Simulation summary

CHGNet 0.3.0 (machine-learned potential) predicts that Gd2SiMoO8 [I-4] (+0.75% biaxial strain in the (001) plane) has a strain energy of 0.881 meV atom⁻¹ and an average in-plane stress (σ_xx + σ_yy)/2 (tensile > 0) of 1.491 GPa.
PBEsol predicts that rock-salt SnTe [Fm-3m] (-1% biaxial strain in the (110) plane) has a strain energy of 2.087 meV atom⁻¹ and an average in-plane stress (σ_xx + σ_yy)/2 (tensile > 0) of -1.000 GPa.
Tersoff (force field) predicts that Ge4Si3 [R3m] (-3.6% equibiaxial strain in (0001), other strain components zero) has a strain energy of 40.20 meV atom⁻¹ and an average in-plane stress (σ_xx + σ_yy)/2 (tensile > 0) of -9.016 GPa.
LDA predicts that Pb5SeTe4 [R-3m] (under uniaxial strain of -1.5% in the [11-20] direction) has a strain energy of 1.301 meV atom⁻¹ and a uniaxial normal stress (compression negative) of -0.889 GPa.